Task: estimate the DFT (r2SCAN) result for tetragonal Be4Ni2C (I4/mmm, #139).
Answer: mass per unit volume 4.77 g cm⁻³, signed distance to the hull of all other phases (positive above) 296 meV atom⁻¹, cohesive energy of the solid 4.68 eV atom⁻¹ and density of states at the Fermi energy 0.21 per eV per atom

Q: What does DFT (r2SCAN) give for tetragonal RhAcSi3 (I4mm, #107)?
A: The mass per unit volume is 7.27 g cm⁻³, the signed distance to the hull of all other phases (positive above) is -67 meV atom⁻¹, the cohesive energy of the solid is 5.38 eV atom⁻¹ and the density of states at the Fermi energy is 0.34 per eV per atom.

Task: estimate the DFT (r2SCAN) result for orthorhombic CuBi2TlS4 (Cmc21, #36).
Answer: mass per unit volume 6.74 g cm⁻³, signed distance to the hull of all other phases (positive above) 13 meV atom⁻¹ and cohesive energy of the solid 3.21 eV atom⁻¹

Task: estimate the hybrid DFT (HSE06) result for K7LiSc8Cl16F16 (Fmm2).
Answer: mass per unit volume 2.30 g cm⁻³

Task: estimate the DFT (r2SCAN) result for tetragonal NiDyB4 (I4/mmm, #139).
Answer: mass per unit volume 7.35 g cm⁻³, signed distance to the hull of all other phases (positive above) -33 meV atom⁻¹ and density of states at the Fermi energy 0.28 per eV per atom

Task: estimate the DFT-PBE result for antiperovskite InSc3N (Pm-3m, #221).
Answer: mass per unit volume 4.90 g cm⁻³, signed distance to the hull of all other phases (positive above) -130 meV atom⁻¹, cohesive energy of the solid 5.11 eV atom⁻¹ and density of states at the Fermi energy 0.49 per eV per atom

Task: estimate the r2SCAN+rVV10 result for monoclinic CsSbO2 (C2/c, #15).
Answer: mass per unit volume 5.16 g cm⁻³, signed distance to the hull of all other phases (positive above) -44 meV atom⁻¹ and cohesive energy of the solid 4.00 eV atom⁻¹

Task: estimate the DFT (r2SCAN) result for La2MgGa2O7 (P-421m).
Answer: mass per unit volume 5.33 g cm⁻³, signed distance to the hull of all other phases (positive above) 59 meV atom⁻¹ and cohesive energy of the solid 5.84 eV atom⁻¹

Q: What does DFT (r2SCAN) give for tetragonal Pb2Rh (I4/mcm, #140)?
A: The mass per unit volume is 12.92 g cm⁻³, the signed distance to the hull of all other phases (positive above) is 12 meV atom⁻¹, the cohesive energy of the solid is 3.80 eV atom⁻¹ and the density of states at the Fermi energy is 0.49 per eV per atom.

Q: What does r2SCAN+rVV10 give for CsAlS2 (C2/c)?
A: The mass per unit volume is 3.09 g cm⁻³, the signed distance to the hull of all other phases (positive above) is -75 meV atom⁻¹ and the cohesive energy of the solid is 4.23 eV atom⁻¹.

Q: What does DFT (r2SCAN) give for RuPtAl2 (P4/mmm)?
A: The mass per unit volume is 10.68 g cm⁻³, the signed distance to the hull of all other phases (positive above) is -22 meV atom⁻¹, the cohesive energy of the solid is 5.80 eV atom⁻¹ and the density of states at the Fermi energy is 0.14 per eV per atom.

Task: estimate the r2SCAN+D4 result for orthorhombic AlAgSeS (I212121, #24).
Answer: mass per unit volume 4.53 g cm⁻³ and signed distance to the hull of all other phases (positive above) 4 meV atom⁻¹

Task: estimate the DFT (r2SCAN) result for K3Nb3O6(BO3)2 (P31m).
Answer: mass per unit volume 3.82 g cm⁻³, signed distance to the hull of all other phases (positive above) -12 meV atom⁻¹ and cohesive energy of the solid 6.16 eV atom⁻¹

Task: estimate the DFT (r2SCAN) result for hexagonal Cs2Mg2S3O12 (P63, #173).
Answer: mass per unit volume 3.67 g cm⁻³, signed distance to the hull of all other phases (positive above) 42 meV atom⁻¹ and cohesive energy of the solid 4.56 eV atom⁻¹

Task: estimate the DFT (r2SCAN) result for orthorhombic AuNa2KO2 (Pnnm, #58).
Answer: mass per unit volume 4.86 g cm⁻³, signed distance to the hull of all other phases (positive above) -22 meV atom⁻¹ and cohesive energy of the solid 3.23 eV atom⁻¹

Q: What does DFT-PBE give for tetragonal Pt2CsGe2 (I4/mmm, #139)?
A: The mass per unit volume is 7.86 g cm⁻³, the signed distance to the hull of all other phases (positive above) is 140 meV atom⁻¹, the cohesive energy of the solid is 4.16 eV atom⁻¹ and the density of states at the Fermi energy is 0.47 per eV per atom.

Q: What does r2SCAN+rVV10 give for tetragonal ScPSe (P4/nmm, #129)?
A: The mass per unit volume is 4.76 g cm⁻³, the signed distance to the hull of all other phases (positive above) is 53 meV atom⁻¹, the cohesive energy of the solid is 4.91 eV atom⁻¹ and the density of states at the Fermi energy is 0.29 per eV per atom.

Q: What does r2SCAN+rVV10 give for tetragonal lead bismuth niobate (PbBi2Nb2O9) (I4/mmm, #139)?
A: The mass per unit volume is 8.49 g cm⁻³, the signed distance to the hull of all other phases (positive above) is 23 meV atom⁻¹ and the cohesive energy of the solid is 5.58 eV atom⁻¹.

Task: estimate the DFT-PBE result for CoS2 (P-3m1).
Answer: mass per unit volume 4.41 g cm⁻³, signed distance to the hull of all other phases (positive above) 82 meV atom⁻¹, cohesive energy of the solid 4.01 eV atom⁻¹ and density of states at the Fermi energy 0.89 per eV per atom
In the lab, CoS2 (cattierite, Pa-3) shows a density of 4.8213 g/cm³ (X-ray density).

Q: What does r2SCAN+rVV10 give for hexagonal Pt3ThB2 (P6/mmm, #191)?
A: The mass per unit volume is 15.94 g cm⁻³, the cohesive energy of the solid is 6.74 eV atom⁻¹ and the density of states at the Fermi energy is 0.766 per eV per atom.

Q: What does DFT (r2SCAN) give for Ti8CN4 (P-4m2)?
A: The mass per unit volume is 4.93 g cm⁻³, the signed distance to the hull of all other phases (positive above) is 56 meV atom⁻¹, the cohesive energy of the solid is 6.38 eV atom⁻¹ and the density of states at the Fermi energy is 0.57 per eV per atom.

Task: estimate the DFT (r2SCAN) result for HT-TiPtGe (Pnma).
Answer: mass per unit volume 11.22 g cm⁻³, cohesive energy of the solid 5.59 eV atom⁻¹ and density of states at the Fermi energy 0.124 per eV per atom

Task: estimate the DFT (r2SCAN) result for Gd5Pt2Sb (I4/mcm).
Answer: mass per unit volume 10.13 g cm⁻³, signed distance to the hull of all other phases (positive above) 8 meV atom⁻¹, cohesive energy of the solid 5.29 eV atom⁻¹ and density of states at the Fermi energy 0.87 per eV per atom

Q: What does r2SCAN+rVV10 give for trigonal AlScCO (P3m1, #156)?
A: The mass per unit volume is 3.59 g cm⁻³, the signed distance to the hull of all other phases (positive above) is 11 meV atom⁻¹ and the cohesive energy of the solid is 6.58 eV atom⁻¹.